First-principles data

At the rev-vdW-DF2 level, H at a subsurface interstitial site of Pd(111) (energetically most favourable site up to 2.15 Å into the slab, at 1.7 H atoms per square nanometre) shows a largest displacement of a host atom of 0.09 Å and a strain energy of the host lattice of 0.08 eV.

At the rev-vdW-DF2 level, the transition state for B diffusion into Cu(111) (2.0 B/nm², most stable subsurface site at depth ≤ 2.15 Å ↔ most stable site at depth 2.15–4.3 Å) shows a largest displacement of a host atom of 1.64 Å and a strain energy of the host lattice of 2.12 eV.

At the rev-vdW-DF2 level, interstitial O in the subsurface of Al-terminated RuAl(100) (1.4 oxygen atoms per nm², in the most stable of the sites lying 2.15 to 4.3 Å under the surface) shows a largest displacement of a host atom of 0.32 Å and a strain energy of the host lattice of 1.11 eV.

At the rev-vdW-DF2 level, the transition state for C diffusion into Nb(110) (1.6 C/nm², most stable subsurface site at depth ≤ 2.15 Å ↔ most stable site at depth 2.15–4.3 Å) shows a largest displacement of a host atom of 0.32 Å and a strain energy of the host lattice of 1.05 eV.

At the rev-vdW-DF2 level, the transition state for diffusion of S into the Si-terminated tetragonal MoSi2(112) surface (1.2 S atoms/nm², between its most stable site up to 2.15 Å deep and that 2.15 to 4.3 Å deep) (remark: the saddle leads to a state with a displaced host atom) shows a largest displacement of a host atom of 1.28 Å and a strain energy of the host lattice of 5.90 eV.

According to rev-vdW-DF2, subsurface interstitial C under the Si-terminated tetragonal WSi2(112) surface (1.2 C atoms/nm², most stable site up to 2.15 Å deep) has a largest displacement of a host atom of 0.93 Å and a strain energy of the host lattice of 1.91 eV.

At the rev-vdW-DF2 level, the transition state for diffusion of H into the Ru/Si-terminated CsCl-type RuSi(110) surface (1.4 H/nm², most stable subsurface site at depth ≤ 2.15 Å ↔ most stable site at depth 2.15–4.3 Å) shows a largest displacement of a host atom of 0.22 Å and a strain energy of the host lattice of 0.47 eV.

According to rev-vdW-DF2, an interstitial N atom beneath the θ-CuAl2(001) surface with Al termination (nitrogen overlayer of 9.6 atoms/nm² (7 per cell), most loosely bound atom at its most stable interstitial site 2.15–4.3 Å deep, others left adsorbed) (remark: the layer reconstructs the surface, and other reconstructions may be lower; a whole plane shifted sideways, so it may depend on the slab's size; metastable, as a structure with another adatom moved lies lower) has a largest displacement of a host atom (in the cell, from all its N atoms together) of 1.40 Å and a strain energy of the host lattice (in the cell, from all its N atoms together) of 3.36 eV.

At the rev-vdW-DF2 level, subsurface interstitial F under the stepped Mo(321) surface (the most weakly bound atom of an adsorbed layer of 5.4 F atoms/nm² (3 per cell), with the others left on the surface, most stable site 2.15 to 4.3 Å deep) shows a largest displacement of a host atom (in the cell, from all its F atoms together) of 0.36 Å and a strain energy of the host lattice (in the cell, from all its F atoms together) of 2.29 eV.

At the rev-vdW-DF2 level, an adatom of carbon on the IrSi(011) surface terminated by silicon atoms (axes b < a < c, 1.3 C atoms/nm², most stable site) shows a largest displacement of a host atom of 0.25 Å and a strain energy of the host lattice of 0.46 eV.

At the rev-vdW-DF2 level, interstitial B in the subsurface of Si-terminated TaSi2(10-12) (1.0 boron atoms per nm², in the most stable of the sites lying 2.15 to 4.3 Å under the surface) shows a largest displacement of a host atom of 0.54 Å and a strain energy of the host lattice of 1.26 eV.

According to rev-vdW-DF2, interstitial H in the subsurface of Si-terminated PtSi(011) (axes b < a < c, 1.3 H atoms/nm², most stable site 2.37 to 4.73 Å deep) has a largest displacement of a host atom of 0.42 Å and a strain energy of the host lattice of 0.35 eV.

According to rev-vdW-DF2, the transition state of oxygen in-diffusion at the Al–Ni-terminated NiAl(110) surface (the most weakly bound atom of an adsorbed layer of 10.0 O atoms/nm² (7 per cell), with the others left on the surface, between its most stable site up to 2.15 Å deep and that 2.15 to 4.3 Å deep) has a largest displacement of a host atom (in the cell, from all its O atoms together) of 1.28 Å and a strain energy of the host lattice (in the cell, from all its O atoms together) of 4.46 eV.

At the rev-vdW-DF2 level, atomic fluorine adsorbed on the Al–Sc-terminated (111) surface of Al3Sc (most favorable site of the most weakly adsorbed atom at a surface coverage of 4.6 F atoms per nm² (4 per supercell), the rest left on the surface) shows a largest displacement of a host atom (in the cell, from all its F atoms together) of 0.41 Å and a strain energy of the host lattice (in the cell, from all its F atoms together) of 0.95 eV.

According to rev-vdW-DF2, the transition state of carbon in-diffusion at the Ni–Si-terminated NiSi(111) surface (axes b < a < c, 1.3 C atoms/nm², between its most stable site on the surface and that up to 2.15 Å deep) (remark: the saddle leads to a state with a displaced host atom) has a largest displacement of a host atom of 1.10 Å and a strain energy of the host lattice of 1.27 eV.

According to rev-vdW-DF2, H adsorbed on Ir(111) (most favorable site of the most weakly adsorbed atom at a surface coverage of 15.5 H atoms per nm² (9 per supercell), the rest left on the surface) has a largest displacement of a host atom (in the cell, from all its H atoms together) of 0.09 Å and a strain energy of the host lattice (in the cell, from all its H atoms together) of 0.15 eV.